Simulation summary

According to r²SCAN shifted to the HSE06 gap, FeSn₃Se (Pm-3m) has a linear absorption coefficient (direct transitions, 589 nm) of 5.8 per μm and a limiting efficiency of a 0.5-micrometre-thick solar cell based on the direct absorption spectrum of 17.0 %.
According to r²SCAN shifted to the HSE06 gap, Sr₂Sn (Fm-3m) has a linear absorption coefficient (direct transitions, 589 nm) of 15 per μm and a limiting efficiency of a 0.5-micrometre-thick solar cell based on the direct absorption spectrum of 29.6 %.
According to r²SCAN shifted to the HSE06 gap, Cu₃MgScSe₄ (P-43m) has a linear absorption coefficient (direct transitions, 589 nm) of 0.00 per μm and a limiting efficiency of a 0.5-micrometre-thick solar cell based on the direct absorption spectrum of 13.5 %.
At the r²SCAN shifted to the HSE06 gap level, TaFeOsAl (F-43m) shows a linear absorption coefficient (direct transitions, 589 nm) of 25 per μm and a limiting efficiency of a 0.5-micrometre-thick solar cell based on the direct absorption spectrum of 23.1 %.
At the r²SCAN shifted to the HSE06 gap level, Ba₃IrO₆ (Fm-3m) shows a linear absorption coefficient (direct transitions, 589 nm) of 0.25 per μm and a limiting efficiency of a 0.5-micrometre-thick solar cell based on the direct absorption spectrum of 12.6 %.
According to r²SCAN+U shifted to the HSE06 gap, Cd₆NiO₈ (Fm-3m) has a linear absorption coefficient (direct transitions, 589 nm) of 0.081 per μm and a limiting efficiency of a 0.5-micrometre-thick solar cell based on the direct absorption spectrum of 10.1 %.
According to r²SCAN shifted to the HSE06 gap, zinc(II) selenide (ZnSe) has a linear absorption coefficient (direct transitions, 589 nm) of 0.00 per μm and a limiting efficiency of a 0.5-micrometre-thick solar cell based on the direct absorption spectrum of 13.1 %.
At the r²SCAN shifted to the HSE06 gap level, In₂Ru₂O₇ (Fd-3m) shows a linear absorption coefficient (direct transitions, 589 nm) of 9.6 per μm and a limiting efficiency of a 0.5-micrometre-thick solar cell based on the direct absorption spectrum of 19.4 %.
At the r²SCAN shifted to the HSE06 gap level, Na₃PoF (Pm-3m) shows a linear absorption coefficient (direct transitions, 589 nm) of 0.00 per μm and a limiting efficiency of a 0.5-micrometre-thick solar cell based on the direct absorption spectrum of 9.4 %.
At the r²SCAN shifted to the HSE06 gap + SOC level, Cs₂YbFe(CN)₆ (Fm-3m) shows a linear absorption coefficient (direct transitions, 589 nm) of 0.00 per μm and a limiting efficiency of a 0.5-micrometre-thick solar cell based on the direct absorption spectrum of 18.5 %.
According to r²SCAN shifted to the HSE06 gap, InW4Se8 (F-43m) has a linear absorption coefficient (direct transitions, 589 nm) of 12 per μm and a limiting efficiency of a 0.5-micrometre-thick solar cell based on the direct absorption spectrum of 16.2 %.
At the r²SCAN shifted to the HSE06 gap level, ordered In₀.₇₅Ga₀.₂₅P (P-43m) shows a linear absorption coefficient (direct transitions, 589 nm) of 4.1 per μm and a limiting efficiency of a 0.5-micrometre-thick solar cell based on the direct absorption spectrum of 28.6 %.
At the r²SCAN shifted to the HSE06 gap + SOC level, cubic CsPbF3 (Pm-3m) shows a linear absorption coefficient (direct transitions, 589 nm) of 0.00 per μm and a limiting efficiency of a 0.5-micrometre-thick solar cell based on the direct absorption spectrum of 7.3 %.
According to r²SCAN shifted to the HSE06 gap, Na4LiPu3O12 (Im-3m) has a linear absorption coefficient (direct transitions, 589 nm) of 0.00 per μm and a limiting efficiency of a 0.5-micrometre-thick solar cell based on the direct absorption spectrum of 8.4 %.
According to r²SCAN+rVV10 shifted to the HSE06 gap, In4As3P (P-43m) has a linear absorption coefficient (direct transitions, 589 nm) of 9.0 per μm and a limiting efficiency of a 0.5-micrometre-thick solar cell based on the direct absorption spectrum of 20.2 %.
According to r²SCAN shifted to the HSE06 gap, Rb4KPu3O12 (Im-3m) has a linear absorption coefficient (direct transitions, 589 nm) of 0.00 per μm and a limiting efficiency of a 0.5-micrometre-thick solar cell based on the direct absorption spectrum of 10.6 %.
At the r²SCAN+rVV10 shifted to the HSE06 gap level, Ca2AuSb (Fm-3m) shows a linear absorption coefficient (direct transitions, 589 nm) of 70 per μm and a limiting efficiency of a 0.5-micrometre-thick solar cell based on the direct absorption spectrum of 7.7 %.
According to r²SCAN+U shifted to the HSE06 gap, Cu5FeO8 (F-43m) has a linear absorption coefficient (direct transitions, 589 nm) of 47 per μm and a limiting efficiency of a 0.5-micrometre-thick solar cell based on the direct absorption spectrum of 18.6 %.
According to r²SCAN shifted to the HSE06 gap, LiYPtGe (F-43m) has a linear absorption coefficient (direct transitions, 589 nm) of 33 per μm and a limiting efficiency of a 0.5-micrometre-thick solar cell based on the direct absorption spectrum of 25.9 %.
According to r²SCAN+rVV10 shifted to the HSE06 gap, K2TaCl6 (Fm-3m) has a linear absorption coefficient (direct transitions, 589 nm) of 0.00 per μm and a limiting efficiency of a 0.5-micrometre-thick solar cell based on the direct absorption spectrum of 9.6 %.
According to r²SCAN+rVV10 shifted to the HSE06 gap, Cs2HgSnCl6 (Fm-3m) has a linear absorption coefficient (direct transitions, 589 nm) of 42 per μm and a limiting efficiency of a 0.5-micrometre-thick solar cell based on the direct absorption spectrum of 9.8 %.
At the r²SCAN+rVV10 shifted to the HSE06 gap level, Cs₄TlCa₃Br₁₂ (Im-3m) shows a linear absorption coefficient (direct transitions, 589 nm) of 0.023 per μm and a limiting efficiency of a 0.5-micrometre-thick solar cell based on the direct absorption spectrum of 3.3 %.
According to r²SCAN shifted to the HSE06 gap + SOC, Cs2HgTe (Fm-3m) has a linear absorption coefficient (direct transitions, 589 nm) of 0.00 per μm and a limiting efficiency of a 0.5-micrometre-thick solar cell based on the direct absorption spectrum of 14.7 %.
According to r²SCAN shifted to the HSE06 gap, ordered Na₀.₅Li₀.₅SrH₃ (Fm-3m) has a linear absorption coefficient (direct transitions, 589 nm) of 0.00 per μm and a limiting efficiency of a 0.5-micrometre-thick solar cell based on the direct absorption spectrum of 0.2 %.
At the r²SCAN shifted to the HSE06 gap level, spinel ZnCr2S4 (Fd-3m) shows a linear absorption coefficient (direct transitions, 589 nm) of 0.31 per μm and a limiting efficiency of a 0.5-micrometre-thick solar cell based on the direct absorption spectrum of 12.8 %.
At the r²SCAN+rVV10 shifted to the HSE06 gap level, Fr₂NaTlI₆ (Fm-3m) shows a linear absorption coefficient (direct transitions, 589 nm) of 11 per μm and a limiting efficiency of a 0.5-micrometre-thick solar cell based on the direct absorption spectrum of 15.9 %.
At the r²SCAN+rVV10 shifted to the HSE06 gap level, Rb₆Ba₄Cu₁₂Se₁₃ (Im-3) shows a linear absorption coefficient (direct transitions, 589 nm) of 4.0 per μm and a limiting efficiency of a 0.5-micrometre-thick solar cell based on the direct absorption spectrum of 26.0 %.
At the r²SCAN+rVV10 shifted to the HSE06 gap level, Ag₆MgBr₈ (Fm-3m) shows a linear absorption coefficient (direct transitions, 589 nm) of 0.00 per μm and a limiting efficiency of a 0.5-micrometre-thick solar cell based on the direct absorption spectrum of 0.5 %.
According to r²SCAN shifted to the HSE06 gap, rubidium auride (RbAu) (Pm-3m) has a linear absorption coefficient (direct transitions, 589 nm) of 8.5 per μm and a limiting efficiency of a 0.5-micrometre-thick solar cell based on the direct absorption spectrum of 1.0 %.
According to r²SCAN shifted to the HSE06 gap, PtSnSe (P213) has a linear absorption coefficient (direct transitions, 589 nm) of 50 per μm and a limiting efficiency of a 0.5-micrometre-thick solar cell based on the direct absorption spectrum of 19.8 %.
At the r²SCAN shifted to the HSE06 gap level, NbOsSb (F-43m) shows a linear absorption coefficient (direct transitions, 589 nm) of 0.00 per μm and a limiting efficiency of a 0.5-micrometre-thick solar cell based on the direct absorption spectrum of 5.4 %.
According to r²SCAN+rVV10 shifted to the HSE06 gap, NaAu₃HfTe₄ (P-43m) has a linear absorption coefficient (direct transitions, 589 nm) of 5.3 per μm and a limiting efficiency of a 0.5-micrometre-thick solar cell based on the direct absorption spectrum of 23.3 %.